DFT results

r²SCAN + T-matrix and Boltzmann transport predicts that substitutional yttrium in carbon (C) in Fd-3m (q = -1, n<sub>def</sub> = 1 × 10²⁰ cm⁻³, no scattering by free carriers) (remark: this method missed its lab check on dopants that give free carriers) has an average phonon-defect scattering rate at 4 THz due to the mass difference only of 2.7 ns⁻¹, an average phonon-defect scattering rate at 6 THz due to the mass difference only of 29 ns⁻¹, an average phonon-defect scattering rate at 8 THz due to the mass difference only of 410 ns⁻¹, an average phonon-defect scattering rate at 12 THz due to the mass difference only of 160 ns⁻¹, an average phonon-defect scattering rate at 16 THz due to the mass difference only of 67 ns⁻¹ and an average phonon-defect scattering rate at 24 THz due to the mass difference only of 76 ns⁻¹. HSE06-D3(BJ)//r²SCAN+rVV10 with a CCSD(T) cluster correction gives the etch step (*N)2(*NH)Si(CH3) + HF(g) → (*N)2SiF(CH3)···*NH2 (HF adding across the Si-N back bond (to *NH)) on β-Si<sub>3</sub>N<sub>4</sub>(0001) surface with 6.0 NH<sub>2</sub> groups and 6.0 NH groups per nm² (periodic slab with a lateral area of 1.50 nm²) (remark: not checked against measurements) an adsorption energy E<sub>ads</sub> before reaction (negative = exothermic) of -0.71 eV and a reaction energy from separated reactants to product of 0.64 eV. LAK on r²SCAN geometries gives an O atom (of a hydroxyl; neighbours Ga at 1.85 Å (which has 4 O), Zn at 1.93 Å (4 O); H at 1.014 Å; 1.01 Å from the defect) at interstitial H (charge -1; as a hydroxyl; nearest metals Ga at 2.3 Å, Zn at 2.5 Å, Ga at 2.7 Å, Ga at 2.8 Å and Zn at 3.0 Å) in a-InGaZnO<sub>4</sub> (low density, 4.75 g/cc) (remark: such values missed their lab check; a learned potential made the glass; it may ionize in a larger cell; metals trap two of the electrons, and in HSE06 such forms are almost never as stable as charge +1; includes a lasting rearrangement of the glass) a ¹⁷O quadrupolar coupling constant C_Q of 5.71 MHz and a quadrupolar asymmetry parameter η<sub>Q</sub> of 0.41. RPBE on r²SCAN geometries gives 1/2[1-11](110) slip in rhodium aluminide (RhAl) in Pm-3m (2% biaxial tensile strain in the plane) (remark: not checked against measurements) a generalized stacking fault energy (GSFE) at the end of the slip path, relaxed only normal to the fault plane of 1248 mJ/m². r²SCAN+rVV10 gives the reaction Si-N + H2O → Si-OH + H-N of one molecule with one Si-N bond in amorphous SiOCN with 11% H (modelled as Si40O40N18C10H14) (at one 1.68 Å bond picked for a low transition state, with the attacked Si bonded to 3 O and 1 N, and the leaving N to 1 H and 2 Si at angles of 118° and 125° to the bond, before the molecule comes) (remark: the glass is a bond-switching model) an attacked-Si Bader charge of 3.22 e and a partial charge (Bader) on the leaving N of -1.98 e. r²SCAN+rVV10//rev-vdW-DF2 gives the reaction HCl* → Cl* + H* on Ru(0001) (remark: the same calculation in rev-vdW-DF2 missed its lab check; no saddle was found on the path) an E<sub>max</sub>(proposed path) − E(adsorbed reactant) of 0.19 eV and a maximum energy along the proposed reaction path, relative to the gas-phase reactant of -0.28 eV. r²SCAN predicts that Ti–Si vacancy pair in titanium disilicide (TiSi<sub>2</sub>) in Cmcm (remark: not checked against measurements) has an association energy for Si vacancy and Ti vacancy (positive means attraction) of -0.19 eV. PBEsol on r²SCAN+rVV10 geometries gives Mg in place of Zr at the 180° domain wall on (010) in polar orthorhombic (Pca21) ZrO2 (with the tetragonal pattern reversed and the polar layers in register, which is locally Pbca, charge -2, defect at (0, 0, 0) of the non-polar parent's cell, one defect per 54 Å² of wall, wall moving with oxygen crossing the cation plane) (remark: not checked against measurements) a pristine-wall migration barrier for the same area of wall of 0.650 eV. RPBE predicts that the coherent interface of Cu(111) with Ru(0001) (CSL-type match of 1:1 surface cells, in-plane rotation 0°, Ru strain -6.5% and -6.5%) (remark: the same calculation in r2SCAN missed its lab check; an idealized interface; the partner is strained, as a thick film wouldn't be; a lower structure may exist; the partner has distorted; its electronic or magnetic state is unsure) has an adhesion energy of 2.84 J/m². rev-vdW-DF2 gives atomic H adsorbed on bare RuAl(110) (coverage 1.00 per nm²) a shortest H-Ru bond length between adsorbate and surface of 1.81 Å. transition-state theory on r²SCAN+rVV10 predicts that the reaction Si-C + HF → Si-F + H-C of one molecule with one Si-C bond in amorphous SiC:H with a hydrogen content of 42 at.% (simulation cell Si<sub>40</sub>C<sub>44</sub>H<sub>60</sub>) (at one 1.91 Å bond picked for a low product, with the attacked Si bonded to 1 H and 3 C, and the leaving C to 1 H and 3 Si at angles of 101°, 103° and 131° to the bond) (remark: not checked against measurements; the glass is a bond-switching model; no tunnelling or back reaction) has a log10 of the attempt frequency in s⁻¹ at 25 °C, including the zero-point energy factor of 14.5, a base-10 logarithm of the unimolecular rate constant in s⁻¹ for reaction of the pre-reactive complex at 400 °C of 2.5, a log10 per-bond rate (s⁻¹, equilibrated with 1 bar of gas, 400 °C) of -2.2, a log10 of the attempt frequency in s⁻¹ at 400 °C, including the zero-point energy factor of 13.4, a base-10 logarithm of the unimolecular rate constant in s⁻¹ for reaction of the pre-reactive complex at 900 °C of 6.8 and a log10 per-bond rate (s⁻¹, equilibrated with 1 bar of gas, 900 °C) of 1.3. r²SCAN molecular dynamics gives the recoil ejection of SiF2 from the surface of α-quartz SiO2(0001) with 9.7 geminal silanols per nm², then modified (OH replaced by F: 6.3 per nm²) (kick along the outward normal to the group SiF2 as a whole, which has 2 Si-O bonds to the surface and whose Si lies 1.28 Å below the highest atom, 1.44 nm² cell at 0 K) (remark: not checked against measurements; may be off, as the trajectory didn't conserve energy well) an estimated residual outward kinetic energy of SiF<sub>2</sub>O after escape, for a recoil energy of 17.77 eV of 0.16 eV.